[vdW-DF-cx] Ca3NTl (Pm-3m, #221): density of states within about 0.2 eV of the Fermi energy = 0.658 states/eV per atom
[DFT (PBE)] palladium gold gallium antimonide (PdAuGaSb) (P3m1, #156), same cell size and shape as PdAuSnSb: density of states within about 0.2 eV of the Fermi energy = 0.473 states/eV per atom, avg. Fermi velocity v_F = 6.625 10⁵ m/s